Within HSE06, a (100) slab of BaGa2Ge2 [#139] (t_film = 17.8 Å) is found to have a work function of 3.71 eV.
Within PBEsol, the (11-20) surface of BaPdGe2 [R-3m] (8.6 Å film) is found to have a work function of 3.41 eV.
The (110) surface of Ag3Cu7 [P4mm] (3.9 Å film) was studied in r²SCAN+SOC, where its work function equals 4.63 eV.
Within HSEsol, a (001) slab of Ca3GaIn [#63] (t_film = 5.3 Å) is found to have a work function of 3.09 eV.
The Sn_In defect (site 1 of 7) in a sheet of GaIn7S3Se5 (1 in every 14 substituted) was studied in EV93 (remark: doubtful), where its work function equals 3.96 eV.
Within TASK, a (110) slab of CuInPdTi [#216] (t_film = 8.9 Å) is found to have a work function of 4.05 eV.
Within r²SCAN, a (001) slab of AlNi8 [#139] (t_film = 7.0 Å) is found to have a work function of 4.85 eV.
Within LDA, a (110) film of RhNiCuGa (about 8 Å thick, with Au for the outermost Cu) (remark: doubtful) is found to have a work function of 5.42 eV.
Within PBEsol, a (10-11) slab of Ir2Ni3 [#166] (t_film = 4.5 Å) is found to have a work function of 5.14 eV.
Within optB88-vdW, a (100) slab of AlMg2Pd5 [#55] (t_film = 13.5 Å) is found to have a work function of 4.03 eV.
A sheet of SnGeIn4Te8 [C2/m] (1 layer) was studied in rVV10, where its work function equals 5.25 eV.
A thin film exposing the (110) face of AgAu8Pd2 (~8 Å thick, indexed on the ordered crystal's axes, outermost Au replaced by Cu) was studied in vdW-DF-cx, where its work function equals 4.75 eV.
Within r²SCAN, a thin film exposing the (0001) face of Pt3Zn2 (parent-cubic {111} orientation, thickness of about 11 Å, with replacement of the outermost platinum by iridium) is found to have a work function of 5.54 eV.
The (010) surface of Cu2SnS3 [Imm2] (11.4 Å film) was studied in PBEsol, where its work function equals 4.76 eV.
Within PBEsol, a (11-20) slab of CuHfZn [#187] (t_film = 12.8 Å) is found to have a work function of 4.59 eV.
The (110) surface of FeCo2Ga [Fm-3m] (8.0 Å film) was studied in r²SCAN, where its work function equals 4.70 eV.
A (110) slab of Al5NbRh4 [#123] (t_film = 4.2 Å) was studied in HSE06 (remark: doubtful: the k-mesh, or the interpolation on it, may be too coarse), where its work function equals 4.55 eV.
Within r²SCAN, the (110) surface of Mg2La8In [C2/m] (10.4 Å film) is found to have a work function of 2.78 eV.
Within PBEsol, a (110) slab of BiMnO4 [#141] (t_film = 5.1 Å) is found to have a work function of 5.43 eV.
Within HSE06, the (0001) surface of MoPd2 [R-3m] (13.5 Å film) is found to have a work function of 4.14 eV.
Within vdW-DF-cx, a (10-11) film of CoPt4 (about 7 Å thick ({733} on the underlying cubic axes), with Ni for the outermost Pt) is found to have a work function of 5.05 eV.
A (110) slab of PdRhY2 [#225] (t_film = 7.3 Å) was studied in HSE06, where its work function equals 3.49 eV.
Within PBEsol, a (100) slab of B2CrW [#109] (t_film = 6.0 Å) is found to have a work function of 4.74 eV.
Within PBEsol, the Sb_Se defect (site 5 of 6) in a sheet of Pt2SSe3 (5.56% Sb doping) (remark: doubtful) is found to have a work function of 5.74 eV.
The (001) surface of MnNi2 [I41/amd] (16.2 Å film) was studied in HSE06, where its work function equals 4.41 eV.
Within PBEsol, the (001) surface of TiAu2Zn2 [Cmcm] (4.3 Å film) is found to have a work function of 4.55 eV.
A (010) slab of S3Sc6Se2 [#12] (t_film = 11.0 Å) was studied in PBEsol, where its work function equals 3.35 eV.
Within LDA, a thin film exposing the (010) face of AlCa2Si (~11 Å thick, indexed on the ordered crystal's axes, outermost Ca replaced by Sr) is found to have a work function of 2.18 eV.
A (11-20) slab of BaCoLa2 [#166] (t_film = 8.1 Å) was studied in PBEsol, where its work function equals 2.67 eV.
Within PBEsol, the P_Sb defect in a sheet of GeSbTe3 (1 in every 8 substituted) is found to have a work function of 4.84 eV.
Within HSE06, a thin film exposing the (100) face of CoRh2W (~8 Å slab cut parallel to the {0001} planes of the hexagonal parent structure) (remark: doubtful) is found to have a work function of 5.13 eV.
Within r²SCAN, the (100) surface of LaNi2SbN [Cmcm] (3.8 Å film) is found to have a work function of 3.05 eV.